Computed values

| compound | space group | system | theory | remark | result | lab value |
|---|---|---|---|---|---|---|
| (11-20)-oriented Ni2SbTe2 surface | P63/mmc, No. 194 | 3.9 Å thick layer | DFT (PBEsol) | - | electronic density of states near the Fermi level (within about 0.4 eV) 0.599 states/eV per atom | - |
| intermetallic LuPdIn | P-62m, No. 189 | Sn_In, 16.7% Sn substitution | DFT (LDA) | - | electronic density of states near the Fermi level (within about 0.4 eV) 0.526 states/eV per atom | - |
| intermetallic Mg3Au | P63/mmc, No. 194 | - | rSCAN | - | electronic density of states near the Fermi level (within about 0.4 eV) 0.295 states/eV per atom | - |
| niobium tungsten sulfide (NbWS4) | P-3m1, No. 164 | In_W, 16.7% In substitution | DFT (LDA) | doubtful | electronic density of states near the Fermi level (within about 0.4 eV) 0.460 states/eV per atom | - |
| FeBr3 | R-3 | sheet, 2 layers | DFT (PBE) | - | largest on-site spin moment 3.713 μB | - |
| (110)-oriented Na2BrF surface | P4/mmm, No. 123 | 5.6 Å thick layer | rSCAN | - | E_vac − E_VBM 7.3 eV | - |
| Ga2AlAs2Sb | P3m1 | (11-20) surface, 6.3 Å film | PBE+D3(BJ) | - | electron affinity (EA) 4.7 eV | - |
| tungsten sulfide (WS2) | P63/mmc, No. 194 | - | PBE0 | - | computed largest spacing between adjacent energy levels near the Fermi level 2.232 eV; computed ε(lowest unoccupied) − ε(highest occupied) 2.232 eV | band gap = 1.35 eV (2H, single crystal, 300 K, indirect, optical absorption) |
| SnMoSeS3 | Pm, No. 6 | - | PBE+D3(BJ) | - | density ρ 5.248 g/cc; mean nearest-neighbor separation 2.504 Å; a 6.102 Å; cell length b 3.469 Å; c lattice constant 11.84 Å; β (conventional cell) 100.1 ° | - |
| tetragonal LaOCl | P4/nmm | (100) surface, 6.2 Å film | DFT (r2SCAN) | - | computed direct band gap 4.667 eV | - |
| AgReO4 | I41/a | (001) surface, 11.3 Å film | DFT (PBEsol) | - | E_vac − E_VBM 7.1 eV | - |
| copper oxide (CuO) | P42/mmc, No. 131 | (101) facet, 5.1 Å thick layer | DFT (PBE) | - | mean nearest-neighbor separation 1.859 Å; slab thickness between the outermost nuclei 3.595 Å; minimum distance between any two atoms 1.834 Å | - |
| ordered AlSe0.5S0.5 | P63mc, No. 186 | freestanding sheet, 2 ML | PBE+D3 | doubtful | electron affinity (EA) 4.1 eV | - |
| ordered Si0.5Ge0.5 | R-3m, No. 166 | Si_Ge^0, silicon-rich, 64 atoms/cell | DFT (r2SCAN) | - | defect formation energy 0.0 eV | - |
| intermetallic AgCu2Sn | P21/m, No. 11 | - | MACE-MPA-0 (machine-learned potential) | - | compression modulus 89 GPa | - |
| CrAlO2Cl2 | Pmm2 | sheet, 2 layers | rev-vdW-DF2 | - | magnetization M 0.5 μB per atom | - |